Computed values

r²SCAN+rVV10 predicts that a Si atom (in a molecule with no bond to the surface; bonded to 3 H and N) of intact adsorbed SiH3(NMe2) on (101) surface of α-cristobalite SiO₂ with a single-silanol density of 4.9 nm⁻² (surface coverage 0.61 nm⁻²) has a shortest Si–H bond length of 1.48 Å, a Si-H bond length (max) of 1.49 Å, a Si-N bond distance of 1.75 Å and a vertical distance above the highest heavy atom of the adsorbate-free surface of 1.7 Å.